Calculated properties

epi-Si0.5Ge0.5 on (001) Si with no strain relaxation, Ge atom (bonded to 3 Si at 2.41 to 2.56 Å; 2.1 Å from the defect's centre; 0.7 Å into the Si0.5Ge0.5 from the interface) at a Si vacancy (charge 0; 2.1 Å into the Si0.5Ge0.5 from the interface) in a stack by HSE06 (remark: one small model of the interface) → germanium partial atomic charge (IAO scheme, ground state) -0.09 e